| Formula | Symmetry | Method | Volume [Å³/atom] |
|---|---|---|---|
| Ca3 Fe1 N3 | Cmcm, no. 63 | PET-OMat-S (machine-learned potential) | 15.4 |